Simulation summary

formula & space group & system & functional & remark & result \\
\hline
hexagonal Ag$_{3}$Ti & P6$_{3}$/mmc, no. 194 & - & HSE06 hybrid DFT & - & net moment 0.52 μB per atom \\
C15 Co$_{2}$Yb & - & (001) plane strained biaxially by +3%, remaining dimensions unchanged & DFT-LDA & 4f moments left out & density of states within about 0.2 eV of the Fermi level 1.498 states/eV per atom; spin polarisation near the Fermi level -61.40 %; largest spin moment on one atom 0.797 μB \\